DFT results

formula & symmetry & method & spectral width of the hyperbolic regime [eV] & mean ε2 over 800–2500 nm (interband only, no Drude term) \\
\hline
Au$_2$SrSi$_2$ & I4/mmm, no. 139 & r2SCAN & 0.00 & 23 \\